Calculations on YScSe (space group P4/nmm) with DFT-r2SCAN yield a V/N of 21.9 Å^3/atom.

Calculations on C8H12N4 (space group P-1) (at 1 GPa) with PET-OMAD-S+D3(BJ) (machine-learned potential) yield a softest optical mode frequency at q = 0 (negative if unstable) of 92.20 cm⁻¹.

With PET-OMat-S (machine-learned potential), we obtain for Ni3PdPtMn5 (space group Amm2) a softest optical mode frequency at q = 0 (negative if unstable) of 71.13 cm⁻¹.

Calculations on Cu4AuTb (space group F-43m) with DFT-PBEsol yield a mass density of 11.77 g/cm^3, a mean NN distance of 2.610 Å, a lattice constant a of 7.009 Å and an average of the 16 shortest interatomic distances from the Tb site of 2.939 Å. As measured, it has a = 7.175 Å (AuBe5 type).